compound & space group & theory & magnetization M [Bohr magnetons per atom] \\
\hline
LuYBi2O6 & R3 & r²SCAN & 0.00 \\
Ba2Ca2CTe2 & I4/mmm & r2SCAN+rVV10 & 0.00 \\
Ba2MgZnS4 & Cm & r2SCAN+rVV10 & 0.00 \\
GeP$_2$ & Pmc2$_1$ & r2SCAN+rVV10 & 0.00 \\
KI$_3$Br$_2$ & P2$_1$/m & r²SCAN & 0.00 \\
Sc-Pt-Ag compound ScPt$_4$Ag$_4$ & I4/mmm & PBE & 0.00 \\
Zn$_4$CuPS$_3$ & P3m1 & HSE06 & 0.00 \\
Ge$_2$TeBr$_2$ & R-3m & r2SCAN+rVV10 & 0.00 \\
Na$_2$ZrS$_3$ (sodium zirconium sulfide) & C2/m & r2SCAN+rVV10 & 0.00 \\
Cu2Ta3S6 & Cmcm & optB86b-vdW & 0.00 \\
Na$_3$K$_2$IO$_6$ & C2/m & r2SCAN+rVV10 & 0.00 \\
MgB$_2$N$_2$ & P6$_3$/mmc & r²SCAN & 0.00 \\
Lu4TcTe2 & I4/mcm & r2SCAN+rVV10 & 0.00 \\
Ca-La compound CaLa$_3$ & Pm-3m & r2SCAN+rVV10 & 0.00 \\
LuAg2 & I4/mmm & r²SCAN & 0.00 \\
Ti2ZnB2 & Cmmm, orthorhombic & r²SCAN & 0.00 \\
CuLiTeI$_6$ & R3 & r2SCAN+rVV10 & 0.00 \\
AsPTe$_2$I$_2$ & P3m1 & optB86b-vdW & 0.00 \\
SnTe$_2$O$_6$ & Pc & r²SCAN & 0.00 \\
NbRbOI$_4$ & C2 & rev-vdW-DF2 & 0.00 \\
Sr-Tl compound SrTl & Pm-3m & r²SCAN & 0.00 \\
Ti2O3 & Pbcn & PBEsol & 0.00 \\
Ba$_2$Li$_2$SiH$_2$ & P-3m1 & HSE06+D3 & 0.00 \\
LiBeF$_3$ (lithium beryllium fluoride) & P-42$_1$c & r2SCAN+rVV10 & 0.00 \\